Computed values

InP (space group F-43m), cleavage along a (110) plane decorated with H interstitials, 2.03 H/nm² (1 per 2 in-plane primitive cells), charge-neutral cell, cleaved between planes 2.09 Å apart, In and P in the outermost layer of both faces by r²SCAN (remark: not checked against measurements) -> change in relaxed ideal work of fracture per H atom (energy at the new surface minus that in the bulk, negative if embrittling) -1.42 eV, relative change in relaxed work of separation with respect to the pure crystal -32.1 %, relaxed cleavage energy (sum over both faces) 0.976 J/m²